* Cu2NiSnSe4 (C2): r2SCAN product of resistivity and electron mean free path along the least favourable axis 590 ×10⁻¹⁶ Ω m²